DFT results

wurtzite AlN in P63mc, Hf on Al's site next to Zr on Al's site, charge 0, spin 1, about Cs symmetry, nucleus: N with 3 Al at 1.89 to 1.90 Å, 1 Hf at 2.10 Å and 1 Zr at 2.79 Å, 2.79 Å from the atom with the most spin by HSE06 (remark: the ground state is unsure) → nitrogen-14 hyperfine interaction tensor eigenvalue closest to zero -0.87 MHz, intermediate-magnitude principal value of the ¹⁴N hyperfine tensor 1.06 MHz, A(¹⁴N) principal value (largest in magnitude) 1.32 MHz, part of the ¹⁴N hyperfine constant a$_{iso}$ due to core-electron spin polarization -0.65 MHz